Calculated properties

cubic Rb₃AsSe₄ (space group #217) | HSE | calculated lowest direct bandgap: 2.513 eV